Calculated properties

Sc3Ru3SiAs2 [#189]
functional: r2SCAN, from the Fermi surface
mean intraband plasma frequency: 3.73 eV

LuGe [#63]
functional: r2SCAN, from the Fermi surface
mean intraband plasma frequency: 4.29 eV

MgAu2Ga [#225]
functional: r2SCAN, from the Fermi surface
mean intraband plasma frequency: 7.88 eV

K4AgSnBi2 [Pma2]
functional: r2SCAN+rVV10, from the Fermi surface
mean intraband plasma frequency: 2.04 eV

Hf6NiSb2 [#189]
functional: r2SCAN, from the Fermi surface
mean intraband plasma frequency: 3.33 eV

TiO [Pm-3m]
functional: r2SCAN, from the Fermi surface
mean intraband plasma frequency: 3.78 eV

Ir2PtBe4 [I4/mmm]
functional: r2SCAN+rVV10, from the Fermi surface
mean intraband plasma frequency: 6.21 eV

La6RuPt [#11]
functional: r2SCAN, from the Fermi surface
mean intraband plasma frequency: 1.86 eV

PaRuSn [#12]
functional: r2SCAN, from the Fermi surface
mean intraband plasma frequency: 0.42 eV

Cu2MnSb [#166]
functional: r2SCAN, from the Fermi surface
mean intraband plasma frequency: 5.15 eV

LiNiRuGe [#129]
functional: r2SCAN, from the Fermi surface
mean intraband plasma frequency: 4.99 eV

NiBi6Cl [#12]
functional: r2SCAN+rVV10, from the Fermi surface
mean intraband plasma frequency: 2.43 eV